Simulation summary

La6Ag5Al, (010) film, about 8 Å thick ({110} on the underlying cubic axes)
functional: HSE
work function: 3.0 eV

Ni2AuAgSn4(010) slab (space group C2/m), 10.2 Å thin film
functional: BEEF-vdW
density of states within about 0.2 eV of the Fermi level: 0.577 states/eV per atom

ordered PdSe0.5Te1.25S0.25 (space group P1)
functional: r2SCAN+rVV10
remark: doubtful: it includes the strain energy of another functional's geometry
formation energy: -0.3 eV/atom

MgCdZnTe3(010) slab (space group Imm2), 4.5 Å thin film
functional: HISS
calculated smallest direct gap: 3.290 eV

Y3Co2(10-11) slab (space group P-3m1), 9.8 Å thin film
functional: DFT-LDA
density of states within about 0.2 eV of the Fermi level: 0.766 states/eV per atom

Ca3Mg2Ag (space group P4/mmm), manganese on the magnesium site (Mn_Mg), substituted fraction x = 1/8
functional: r²SCAN
lattice constant a: 3.777 Å
lattice constant c: 12.07 Å
mean distance from the doped site to its 14 nearest neighbours: 3.575 Å
change in volume per atom: -1.352 %

NbNiSn (space group P63/mmc), antimony on the tin site (Sb_Sn), substituted fraction x = 1/12
functional: optB88-vdW
remark: doubtful: it includes the strain energy of another functional's geometry
substitution energy: 0.1 eV

ordered Ga0.75Al0.25As0.75Sb0.25 (space group R3m), phosphorus on the arsenic site (P_As) (site 2 of 3), substituted fraction x = 1/12
functional: SCAN
calculated gap between filled and empty levels: 0.066 eV